Formula	Space group	Method	Result
Ba₆BiAlB₆O₁₈	R3̄, #148	HSE06	theoretical minimum direct band gap 5.03 eV
sodium lithium lanthanum antimonide NaLi₅LaSb₃	R3m, #160	HSE06	theoretical minimum direct band gap 1.33 eV; theoretical band gap with SOC 0.43 eV